[DFT-r2SCAN] amorphous form of InGaZnO4, Zn atom (bonded to 4 O; 3.56 Å from the defect) at an O vacancy holding one H (charge -1; as H on metal; the missing O was bonded to 3 In and 1 Zn; nearest metals Zn at 1.7 Å, In at 2.0 Å, In at 2.3 Å, In at 2.3 Å and Zn at 3.0 Å) (remark: not checked against measurements; a learned potential made the glass; it may ionize in a larger cell; metals trap two of the electrons, and in HSE06 such forms are almost never as stable as charge +1; without the cell's charged background, about 0.2 eV higher per unit of positive charge; with the core hole its sign may differ): initial-state Zn 1s core-level binding energy shift relative to the Zn average in the defect-free film = 0.41 eV, Zn 1s binding energy shift in the initial-state approximation, relative to the same atom without the defect = -0.07 eV